Calculated properties

Within DFT (r2SCAN), BaBiO₂Cl [#63] (at a temperature of 300 K) is found to have a κ-weighted median phonon group velocity for transport along the most conductive direction of 1.7 km/s and a τ_median of heat carriers along the axis of largest κ of 13 ps.
Within r²SCAN+rVV10, KGdS₂ [#166] (at a temperature of 600 K) is found to have a κ-weighted median phonon group velocity for transport along the most conductive direction of 1.7 km/s and a τ_median of heat carriers along the axis of largest κ of 4.9 ps.
Ba₂SnO₂Se₂ [#139] (at a temperature of 300 K) was studied in DFT (r2SCAN), where its κ-weighted median phonon group velocity for transport along the most conductive direction equals 2.2 km/s and its τ_median of heat carriers along the axis of largest κ equals 8.4 ps.
Mo2Se3S [P-6m2] (at 600 K) was studied in r²SCAN+rVV10, where its median v_g (heat carriers, lowest-κ direction) equals 1.5 km/s and its median lifetime of phonons carrying heat along the worst-conducting direction equals 89 ps.
Within r²SCAN+U, Mg₃MnO₂(BO₃)₂ [#12] (at a temperature of 300 K) is found to have a κ-weighted median phonon group velocity for transport along the most conductive direction of 3.7 km/s and a τ_median of heat carriers along the axis of largest κ of 6.1 ps.
InTeI [#14] (at a temperature of 300 K) was studied in r²SCAN+rVV10, where its κ-weighted median phonon group velocity for transport along the most conductive direction equals 0.85 km/s and its τ_median of heat carriers along the axis of largest κ equals 8.9 ps.
Within r²SCAN+rVV10, Sn₂Te₅ [#12] (at a temperature of 300 K) is found to have a κ-weighted median phonon group velocity for transport along the most conductive direction of 1.1 km/s and a τ_median of heat carriers along the axis of largest κ of 7.1 ps.
Within r²SCAN+rVV10, orthorhombic GeS [#62] (at a temperature of 300 K) is found to have a κ-weighted median phonon group velocity for transport along the most conductive direction of 1.9 km/s and a τ_median of heat carriers along the axis of largest κ of 9.8 ps.